DFT results

[rev-vdW-DF2] Ti₅Se₈ (C2/m, #12), neutral boron in an interstitial position, 26-atom simulation cell, Se-rich chemical potentials (remark: doubtful: it includes the strain energy of another functional's geometry): formation energy = 2.3 eV
[DFT-r2SCAN] AgGaAl5 (P4/mmm), neutral Ga vacancy, 28-atom cell, from the pure elements (remark: doubtful): formation energy = 0.8 eV